Calculated properties

[PBEsol on HSE06 geometries] amorphous SiO2 with an amorphous HfO2 overlayer, Ti on Hf's site (charge -3; spin moment 1 μB; at the interface; nearest its centre are Ti at 0.0 Å, O at 2.0 Å and O at 2.0 Å) in a stack (remark: atoms' shifts narrowly missed their lab check; one small model of the interface; includes a wider rearrangement of the stack; atoms move off their sites): initial-state O 1s binding-energy shift caused by the defect (one atom 3.6 Å from the defect's centre) = -0.70 eV, initial-state O 1s binding-energy shift caused by the defect (one atom 3.7 Å from the defect's centre) = -1.02 eV, initial-state Hf 4f binding-energy shift caused by the defect (one atom 3.7 Å from the defect's centre) = -0.24 eV
[PBEsol on HSE06 geometries] amorphous InGaZn4O7 with an amorphous Al2O3 overlayer, Al on Zn's site with added H (charge +2; 2.2 Å into the amorphous InGaZn4O7 from the interface; nearest its centre are O at 1.6 Å, Zn at 2.1 Å and Al at 2.3 Å) in a stack (remark: atoms' shifts narrowly missed their lab check; one small model of the interface; includes a wider rearrangement of the stack): initial-state O 1s binding-energy shift caused by the defect (one atom 1.6 Å from the defect's centre) = 0.38 eV, initial-state Zn 2p binding-energy shift caused by the defect (one atom 2.1 Å from the defect's centre) = 0.60 eV, initial-state O 1s binding-energy shift caused by the defect (one atom 2.5 Å from the defect's centre, the 4th highest in value of 4 sorts there) = 0.12 eV, initial-state O 1s binding-energy shift caused by the defect (mean over 2 atoms 2.5 Å from the defect's centre, the 3rd highest in value of 4 sorts there) = 0.50 eV, initial-state O 1s binding-energy shift caused by the defect (one atom 2.5 Å from the defect's centre, the 2nd highest in value of 4 sorts there) = 0.83 eV, initial-state O 1s binding-energy shift caused by the defect (one atom 2.5 Å from the defect's centre, the highest in value of 4 sorts there) = 1.34 eV
[PBEsol on HSE06 geometries] amorphous InGaZnO4 with an amorphous HfO2 overlayer, O vacancy (charge +2; 6.5 Å into the amorphous InGaZnO4 from the interface; nearest its centre are Zn at 2.4 Å, In at 2.6 Å and Ga at 2.7 Å) in a stack (remark: atoms' shifts narrowly missed their lab check; one small model of the interface): initial-state O 1s binding-energy shift caused by the defect (one atom 3.2 Å from the defect's centre, the 3rd highest in value of 3 sorts there) = 0.02 eV, initial-state O 1s binding-energy shift caused by the defect (one atom 3.2 Å from the defect's centre, the 2nd highest in value of 3 sorts there) = 0.36 eV, initial-state O 1s binding-energy shift caused by the defect (one atom 3.2 Å from the defect's centre, the highest in value of 3 sorts there) = 0.50 eV, initial-state O 1s binding-energy shift caused by the defect (one atom 3.3 Å from the defect's centre) = 0.35 eV, initial-state O 1s binding-energy shift caused by the defect (mean over 2 atoms 3.4 Å from the defect's centre) = 0.45 eV, initial-state O 1s binding-energy shift caused by the defect (one atom 3.6 Å from the defect's centre, the lower in value of 2 sorts there) = 0.30 eV
[PBEsol on HSE06 geometries] SiO2 film on the Si(001) substrate in model 3, interstitial H (charge +1; 4.8 Å into the amorphous SiO2 from the interface; nearest its centre are H at 0.0 Å, O at 1.1 Å and O at 1.4 Å) in a stack (remark: atoms' shifts narrowly missed their lab check; one small model of the interface): initial-state O 1s binding-energy shift caused by the defect (one atom 3.3 Å from the defect's centre) = 1.07 eV, initial-state O 1s binding-energy shift caused by the defect (mean over 3 atoms 3.4 Å from the defect's centre) = 0.95 eV